Calculated properties

At the DD-r2SCANH level, KGaBr3 (C2/m) (using the RbGaBr3 cell parameters) shows a computed band-gap energy of 5.8 eV.
According to DFT-LDA, PtCd2In (P4/mmm) has a computed band-gap energy of 0.0 eV.
At the DFT (r2SCAN) level, La2FeNiO6 (R-3) shows a computed band-gap energy of 0.0 eV.
At the DFT (PBEsol) level, ordered Sc0.25Ga0.25Al0.5N (P-42m) (+1.5% biaxial strain parallel to (001), zero out-of-plane strain) shows a computed band-gap energy of 2.8 eV.
At the M05 level, ordered Ga0.5Al0.5N (P-4m2) (at p = 10 GPa) shows a computed band-gap energy of 5.3 eV.
At the hybrid DFT (HSE06) level, CaAl2Ge2 (P-3m1) shows a computed band-gap energy of 0.0 eV.
At the DFT (PBEsol) level, Mg2KInS4 (I-42m) shows a computed band-gap energy of 2.3 eV.
At the AM05 level, ordered LiBa0.5Ca0.5Bi (P-3m1) (remark: doubtful: the gap is so narrow that the bands may be crossed or inverted) shows a computed band-gap energy of 0.1 eV.
According to SCAN, TiMnRhPb (F-43m) has a computed band-gap energy of 0.0 eV.
According to DFT (r2SCAN), La6Cu3Ni (Amm2) has a computed band-gap energy of 0.0 eV.
According to DFT (PBEsol), HgMn3STe3 (C2) has a computed band-gap energy of 0.4 eV.
At the MS2 level, TiMoGe2Si2 (Amm2) (+2% uniaxial deformation along [001]) shows a computed band-gap energy of 0.0 eV.
According to DFT (r2SCAN), LiIn3P2Se2 (P-4m2) has a computed band-gap energy of 1.3 eV.
According to DFT-LDA, TiPd4 (I4/m) (on the lattice of CrPd4) has a computed band-gap energy of 0.0 eV.
At the hybrid DFT (HSE06) level, TiPt6Si4 (P-6m2) shows a computed band-gap energy of 0.0 eV.
According to HSEsol, CuCdAs (P6_3mc) has a computed band-gap energy of 0.0 eV.